First-principles data

the barium iron cobalt carbide Ba6FeCoC8 (space group P-1) was studied in r2SCAN meta-GGA (remark: doubtful: it includes the strain energy of another functional's geometry), where its alloy formation enthalpy from the C2/m parent compounds Ba3CoC4 and Ba3FeC4 equals 0.175 meV per atom.